Calculated properties

Q: What does r²SCAN+rVV10 with HSE06 band edges give for Fm-3m Ir(100) on Pmc21 ScAlN2(110) [wurtzite (10-10)] (remark: this method failed a lab check: a barrier's change between two metals on one substrate)?
A: The barrier height ΦBn is 2.32 eV and the barrier height ΦBp is 1.89 eV.

Q: What does r²SCAN+rVV10 with HSE06 band edges give for Te2SO7 (110) (Pmn21) contacted by WP2 (111) (Cmc21) (remark: this method failed a lab check: a barrier's change between two metals on one substrate)?
A: The barrier height ΦBn is 2.32 eV and the barrier height ΦBp is 2.51 eV.

Task: estimate the r²SCAN with HSE06 band edges result for Nb2Se3 on 4H-SiC(000-1) (remark: this method failed its lab check).
Answer: barrier height ΦBn 1.73 eV and barrier height ΦBp 1.41 eV

Q: What does r²SCAN+rVV10 with HSE06 band edges give for GaN (100) (F-43m) contacted by WC (10-10) (P-6m2) (remark: this method failed a lab check: a barrier's change between two metals on one substrate)?
A: The barrier height ΦBn is 0.82 eV and the barrier height ΦBp is 2.19 eV.